the gas-phase dissociative electron attachment e⁻ + n-C3F7 → C2F5 + CF2⁻, parent molecule: heptafluoropropyl radical by B2GP-PLYP-D3(BJ)//ωB97X-D3(BJ) (remark: not checked against measurements) → thermochemical threshold E_th(0 K) 2.05 eV
gas-phase dissociative ionization e⁻ + GaMe2(OtBu) → GaMe(OtBu) + CH3⁺ + 2 e⁻ by ωB97M-V//ωB97X-D3(BJ) (remark: not checked against measurements) → thermochemical threshold E_th(0 K) 12.90 eV
polar dissociation of an isolated FeF2(CO)2 molecule to FeF(CO)2⁺ and F⁻ by electron impact by PBE0-D3(BJ)//ωB97X-D3(BJ) (remark: not checked against measurements) → thermochemical threshold E_th(0 K) 8.84 eV
the gas-phase dissociative ionization e⁻ + (CF3)2CHOH → (CF3)2COH + H⁺ + 2 e⁻, parent molecule: hexafluoroisopropanol by B2GP-PLYP-D3(BJ)//ωB97X-D3(BJ) (remark: this method's mean absolute error is over its lab check's limit) → thermochemical threshold E_th(0 K) 17.57 eV
gas-phase dissociative electron attachment e⁻ + InCl2(OtBu) → InCl(OtBu) + Cl⁻ by r2SCAN-D4//ωB97X-D3(BJ) (remark: not checked against measurements) → thermochemical threshold E_th(0 K) 0.06 eV
gas-phase ion-pair formation e⁻ + InH2(OiPr) → InH(OiPr)⁺ + H⁻ + e⁻ by PBE0-D3(BJ)//ωB97X-D3(BJ) (remark: not checked against measurements) → thermochemical threshold E_th(0 K) 8.92 eV
dissociative electron ionisation of an isolated GaClBr2 molecule giving neutral GaBr2, Cl⁺ and 2 outgoing electrons by PBE0-D3(BJ)//ωB97X-D3(BJ) (remark: not checked against measurements) → thermochemical threshold E_th(0 K) 16.95 eV
gas-phase GeCl2⁺ production via e⁻ + GeCl2(CO) → GeCl2⁺ + CO + 2e⁻ by CCSD(T)//ωB97X-D3(BJ) (remark: not checked against measurements) → thermochemical threshold E_th(0 K) 10.26 eV
gas-phase ion-pair formation e⁻ + PH2(NEt2) → PH(NEt2)⁺ + H⁻ + e⁻ by PBE0-D3(BJ)//ωB97X-D3(BJ) (remark: not checked against measurements) → thermochemical threshold E_th(0 K) 8.96 eV
electron-attachment-induced cleavage of vapor-phase ZnCl(NH2) into neutral Zn(NH2) and the atomic chlorine anion by B2GP-PLYP-D3(BJ)//ωB97X-D3(BJ) (remark: not checked against measurements) → thermochemical threshold E_th(0 K) 1.02 eV
the gas-phase dissociative ionization e⁻ + CrO2Br2 → CrOBr2⁺ + O + 2 e⁻ by r2SCAN-D4//ωB97X-D3(BJ) (remark: not checked against measurements; the double hybrid and the other functionals disagree) → thermochemical threshold E_th(0 K) 14.36 eV
gas-phase dissociative ionization e⁻ + MoCl(PMe3) → Mo(PMe3) + Cl⁺ + 2 e⁻ by ωB97M-V//ωB97X-D3(BJ) (remark: not checked against measurements; a ground state's spin is unsure) → thermochemical threshold E_th(0 K) 18.04 eV